Calculated properties

CdLi2SiTe4 (space group No. 121) by PET-OMAD-S (machine-learned potential) → ΔHf -0.48 eV per atom
HfZr2SiC4 (space group P3m1) by HSE06 hybrid DFT → ΔHf -0.18 eV per atom
ScKTeS (space group No. 12) by MACE-MPA-0 (machine-learned potential) → ΔHf -1.47 eV per atom
CuPdYLa (space group No. 216) by PET-OMat-S (machine-learned potential) → ΔHf -0.48 eV per atom
ZnGeAs2 (space group No. 40) by GGA-PBEsol → ΔHf -0.09 eV per atom [experiment: ZnGeAs2 (I-42d): formation enthalpy -73.2 kJ/mol]
Cu2NiTi (space group No. 11) by DFT-LDA (remark: doubtful: it includes the strain energy of another functional's geometry) → ΔHf -0.15 eV per atom
Sn2Al3RhLa3 (space group No. 189) by rev-vdW-DF2 (remark: doubtful: it includes the strain energy of another functional's geometry) → ΔHf -0.70 eV per atom
SnGe3S4Se2Te2 (space group No. 8) by r2SCAN+D3(BJ) → ΔHf -0.19 eV per atom
HgMg2Se3 (space group No. 9) by HSE06 hybrid DFT → ΔHf -1.04 eV per atom
BiSnCuAu (space group No. 156) by DFT-LDA (remark: doubtful: it includes the strain energy of another functional's geometry) → ΔHf -0.05 eV per atom
Ni2Si (space group No. 225) by r2SCAN meta-GGA → ΔHf -0.39 eV per atom [experiment: Ni2Si (Pnma): formation enthalpy -33.5 kcal/mol (298 K, listed as formation energy)]
Pt2GeSi (space group No. 26) by HSE06 hybrid DFT (remark: doubtful: it includes the strain energy of another functional's geometry) → ΔHf -0.69 eV per atom
Tl3InSc4O8 (space group Pm) by SevenNet-l3i5+D3(BJ) (machine-learned potential) → ΔHf -2.35 eV per atom
Rh3Ta (space group No. 194) by HSE06 hybrid DFT → ΔHf -0.76 eV per atom
AlRh2Mg2 (space group No. 127) by r2SCAN+rVV10 (remark: doubtful: it includes the strain energy of another functional's geometry) → ΔHf -0.63 eV per atom
Ga2In3P4Sb (space group No. 160) by vdW-DF3-opt2 (remark: doubtful: it includes the strain energy of another functional's geometry) → ΔHf -0.16 eV per atom
Pt4SrP6 (space group No. 15) by GGA-PBEsol → ΔHf -0.87 eV per atom
NiNbAs (space group No. 62) by HSE06 hybrid DFT (remark: doubtful: it includes the strain energy of another functional's geometry) → ΔHf -0.69 eV per atom
Ir2RuSi2 (space group No. 164) by WC (remark: doubtful: it includes the strain energy of another functional's geometry) → ΔHf -0.56 eV per atom
SnGe3O6 (space group No. 146) by r2SCAN+rVV10 → ΔHf -1.60 eV per atom
Fr2ThI6 (space group P-3m1) by GAM → ΔHf -1.47 eV per atom
Ba6Sn3Al2In (space group Cm) by r2SCAN meta-GGA → ΔHf -0.48 eV per atom
Cd4SeTe3 (space group Amm2) by PET-OMAD-S (machine-learned potential) → ΔHf -0.41 eV per atom
AuPt2Te3 (space group No. 164) by SOGGA (remark: doubtful: it includes the strain energy of another functional's geometry) → ΔHf -0.22 eV per atom
NiYP2 (space group No. 119) by MACE-MPA-0 (machine-learned potential) → ΔHf -1.04 eV per atom
Y5CuIn4 (space group P4/mmm) by WC (remark: doubtful: it includes the strain energy of another functional's geometry) → ΔHf -0.48 eV per atom
NbOBr2 (space group No. 5), free-standing 2D crystal, layer number N = 1 by DFT-LDA (remark: doubtful: it includes the strain energy of another functional's geometry) → ΔHf -1.99 eV per atom
Mo5V4 (space group No. 139) by PET-MAD-S 1.6 (machine-learned potential) → ΔHf -0.14 eV per atom
NbTiGe (space group No. 139) by GGA-PBEsol → ΔHf -0.58 eV per atom
Al5NiPt3 (space group No. 156) by r2SCAN meta-GGA → ΔHf -0.79 eV per atom
GeBiSbTe4 (space group P21/m) by MACE-MPA-0 (machine-learned potential) (remark: doubtful: it includes the strain energy of another functional's geometry) → ΔHf -0.18 eV per atom
In3PtPd2Ti3 (space group No. 189) by LAK (remark: doubtful: it includes the strain energy of another functional's geometry) → ΔHf -0.43 eV per atom